{"formula": "Cd3HgZn3S7", "sg": "R3m", "case": "neutral zinc vacancy (site 1 of 3), 42-atom cell", "xc": "HSE06", "remark": "doubtful: the moment doesn't fit the electron count, so bands are partly filled on this k-mesh", "calculated largest gap near E_F [eV]": 1.278, "calculated electronic gap between occupied and empty levels [eV]": 0.000, "total spin moment per cell [Bohr magnetons]": 1, "largest atomic spin magnetic moment [Bohr magnetons]": 0.414}
{"formula": "Sr2Pt3Ga4Sn", "sg": "P-4m2", "case": "strontium-site calcium, 1 in 8", "xc": "HSE06", "near-Fermi-level density of states (DOS, window half-width ≈ 0.4 eV) [states/eV per atom]": 0.387}
{"formula": "In6SnP4As2Sb", "sg": "C2", "case": "far pair", "xc": "PBEsol", "remark": "doubtful: the reference from which the result counts may be unsound", "defect–defect interaction energy (negative if attractive) [eV]": 0.047}
{"formula": "ordered Cd0.25Zn0.75Te", "sg": "Pmm2", "case": "neutral tellurium vacancy (next to 2 Cd and 2 Zn), 32-atom cell, from the pure elements", "xc": "r2SCAN", "formation enthalpy [eV]": 2.54}